Simulation summary

## Ta4NbGa3 (space group I4/mmm)
DFT (PBEsol) results
formation energy: -0.2 eV/atom

## PtCu15 (space group P-6m2)
DFT (PBEsol) results
volume: 12 Å³/atom

## CoPt2Al5 (space group I4/mmm)
MACE-MPA-0 (machine-learned potential) results
bulk modulus: 146 GPa

## Mg2SiGeP2As2 (space group P1), P1 order with 50% unlike pairs
optB86b-vdW results
remark: doubtful: it includes the strain energy of another functional's geometry
energy relative to the C2 order with 67% unlike pairs: 3.007 meV/atom

## BaCaTi2O6 (space group Amm2), -3% biaxial strain in the (010) plane
DFT (PBEsol) results
volume: 12 Å³/atom

## HfTiCr4 (space group Pmma), -4.5% uniaxial strain along [100]
hybrid DFT (HSE06) results
volume: 14 Å³/atom

## InAl3As3Sb (space group Amm2)
DFT (PBEsol) results
hole mass (harmonic mean over directions): 0.158 m_e

## LiAg2Cl3 (space group Fmmm)
DFT-LDA results
onset of strong absorption (10 per μm): 3.214 eV
reflectance at 589 nm: 16.12 %
refractive index at 589 nm: 2.341
extinction coefficient at 589 nm: 0.000
refractive index at 193 nm: 2.041
extinction coefficient at 193 nm: 0.808

## Fe4Si3Ge3 (space group C222)
hybrid DFT (HSE06) results
theoretical band gap: 0.8 eV

## MgCdZn4Te6 (space group P3m1)
PET-OMAD-S (machine-learned potential) results
bulk modulus: 44 GPa

## Mg2MoInO6 (space group R3), +1% biaxial strain in the (0001) plane
PBEsol+U results
largest spin moment on one atom: 1.058 μB

## silver tetracyanoborate (AgBC4N4) (space group P-43m)
BLYP results
Poisson's ratio (Hill average): 0.444
longitudinal speed of sound in a polycrystal: 4.638 km/s
transverse speed of sound in a polycrystal: 1.477 km/s
elastic Debye temperature: 184.1 K

## RbZnCoH6 (space group P312)
DFT (PBEsol) results
lattice constant a: 4.415 Å
lattice constant c: 5.915 Å
density: 3.590 g/cm³
mean distance to the nearest neighbour: 1.686 Å

## Zn2AlNO2 (space group Cmc2_1)
DFT (PBEsol) results
remark: without LO-TO splitting
highest zone-center phonon: 769 cm-1

## Mn3WO6 (space group R-3), -1.5% uniaxial strain along [11-20], other dimensions held
PET-OMat-S (machine-learned potential) results
remark: not the ground state
energy relative to the unstrained cell: 1.735 meV/atom
uniaxial stress, positive in tension: -3.020 GPa

## AlCuF6 (space group R-3)
DFT (PBEsol) results
remark: doubtful
hole mass (harmonic mean over directions): 4.978 m_e

## RaSrCaFeS6 (space group F-43m), spins alternating (111) planes
HSE03 results
largest spin moment on one atom: 3.005 μB

## C4HClN2S2 (space group P21/c), at 1 GPa
PET-OMat-S+D3(BJ) (machine-learned potential) results
lowest optical phonon at the zone centre (negative if imaginary): 45.14 cm⁻¹

## Ag3P11 (space group Cm), +2% biaxial strain in the (100) plane, other dimensions held
hybrid DFT (HSE06) results
theoretical band gap: 1.6 eV

## Sc3Au2Cu (space group P-3m1)
HISS results
density of states within about 0.4 eV of the Fermi level: 0.475 states/eV per atom

## silicon ditelluride (SiTe2) (space group I-42d), at 6 GPa
hybrid DFT (HSE06) results
theoretical band gap: 0.6 eV

## Mg4Pt2PdIn (space group R-3m), on the lattice of Mg4Pt2PdAg
PET-OMat-S (machine-learned potential) results
elastic constant C44: 29.00 GPa
Poisson's ratio (Hill average): 0.368
longitudinal speed of sound in a polycrystal: 4.141 km/s
transverse speed of sound in a polycrystal: 1.892 km/s
elastic Debye temperature: 249.2 K

## Au4Sc4TeSe7 (space group Pm)
DFT (PBEsol) results
theoretical smallest direct gap: 0.988 eV

## Ba2RuPbS6 (space group P4/mmm)
SCAN+rVV10 results
density of states within about 0.2 eV of the Fermi level: 0.421 states/eV per atom
spin polarisation near the Fermi level: -53.20 %
largest spin moment on one atom: 1.975 μB